Computed values

r²SCAN+SOC run on HfPo (space group Fm-3m, No. 225), (001) surface plane, 8.9-Å-thick slab (remark: doubtful: it includes the strain energy of another functional's geometry) finished: surface energy = 0.19 J/m²
r²SCAN run on Pt2Zn4AlSi (space group P-6m2, No. 187), (11-20) surface plane, 10.4-Å-thick slab finished: surface energy = 1.30 J/m²
r²SCAN+rVV10 run on Ni7Ge2Si (space group I4/mmm, No. 139), (100) surface plane, 3.6-Å-thick slab (remark: doubtful: it includes the strain energy of another functional's geometry) finished: surface energy = 2.11 J/m²
LDA run on hcp Hf (space group P6_3/mmc, No. 194), (0001) surface plane, 15.0-Å-thick slab finished: surface energy = 1.95 J/m²
r²SCAN+SOC run on Pt10GeSi4 (space group C2/m), (100) surface, 10.2 Å film (remark: doubtful: it includes the strain energy of another functional's geometry) finished: surface energy = 1.59 J/m²
r²SCAN run on MgCd2O3 (space group Cmc2_1, No. 36), (100) surface plane, 10.5-Å-thick slab finished: surface energy = 1.03 J/m²
HSEsol run on ZnGa4Al5 (space group P2/m, No. 10), (110) surface plane, 8.1-Å-thick slab (remark: doubtful: it includes the strain energy of another functional's geometry) finished: surface energy = 0.85 J/m²
MACE-MPA-0 (machine-learned potential) run on TiTaAlN (space group P-6m2, No. 187), (11-20) surface plane, 6.0-Å-thick slab finished: surface energy = 2.05 J/m²
r²SCAN run on NaHgSe (space group C2/m, No. 12), (010) surface plane, 8.0-Å-thick slab finished: surface energy = 0.25 J/m²
PBEsol run on Ti4Ir2Co (space group R-3m, No. 166), (10-11) surface plane, 10.9-Å-thick slab finished: surface energy = 2.32 J/m²
EAM (force field) run on MgAg2Cu (space group Fm-3m, No. 225), (110) surface plane, 4.4-Å-thick slab finished: surface energy = 0.68 J/m²
HSE06 run on MgIn2P2 (space group P63/mmc), (10-10) surface, 10.2 Å film (remark: doubtful: it includes the strain energy of another functional's geometry) finished: surface energy = 1.22 J/m²
r²SCAN+rVV10 run on LaRhNiAl2 (space group P4/nmm, No. 129), (100) surface plane, 6.4-Å-thick slab finished: surface energy = 1.68 J/m²
LDA run on NbNi4 (space group Imma, No. 74), (001) surface plane, 18.3-Å-thick slab (remark: doubtful: it includes the strain energy of another functional's geometry) finished: surface energy = 2.72 J/m²
r²SCAN run on ordered Si1.5Ge0.5C (space group Pmn2_1, No. 31), (110) surface plane, 8.9-Å-thick slab finished: surface energy = 1.77 J/m²
WC run on Y2CoAl (space group P4/mmm, No. 123), (110) surface plane, 9.6-Å-thick slab (remark: doubtful: it includes the strain energy of another functional's geometry) finished: surface energy = 1.50 J/m²